Task: estimate the r²SCAN result for triclinic Y-Fe-Sn compound Y₄FeSn in P1̄, no. 2.
Answer: number of electrons in occupied 5p states per Sn atom 3.3 and band center ε_5p − E_F of occupied Sn states -2.14 eV

Q: What does r²SCAN give for the 193Ir Mössbauer spectrum of tetragonal Co-Ni-Ir compound Co₃Ni₁₂Ir in P4/mmm, no. 123?
A: The Ir Mössbauer isomer shift with respect to iridium metal is 0.67 mm/s.